Calculated properties

O$_6$V$_2$W [P4$_2$/mnm], double counting: following, bands: r2scan, kelvin: 600, wavelength: 633 by r2SCAN+DMFT at 600 K with no U on the anions, paramagnetic, at long wavelengths => DMFT refractive index n in the long-wavelength limit 3.13